DFT results

Task: estimate the hybrid DFT (HSE06) result for tetragonal EuIr2Si2 (#139).
Answer: HSE06 bulk modulus 130 GPa, shear modulus (HSE06) 104.3 GPa and modulus of elasticity (HSE06) 247 GPa

Task: estimate the HSE06+D3 result for monoclinic Ag2Ga2Te3Se (#5).
Answer: HSE06 bulk modulus 55 GPa, shear modulus (HSE06) 18 GPa, modulus of elasticity (HSE06) 48 GPa, mean sound speed 1.917 km s⁻¹ and modulus of rigidity for the most compliant shear plane and direction 10.2 GPa

Task: estimate the hybrid DFT (HSE06) result for tetragonal MgAl2Te4 (#82).
Answer: HSE06 bulk modulus 28.1 GPa, shear modulus (HSE06) 16 GPa and modulus of elasticity (HSE06) 41 GPa

Task: estimate the hybrid DFT (HSE06) result for orthorhombic Nd2Ti3O8Br2 (#60).
Answer: HSE06 bulk modulus 79 GPa, shear modulus (HSE06) 46 GPa and modulus of elasticity (HSE06) 115 GPa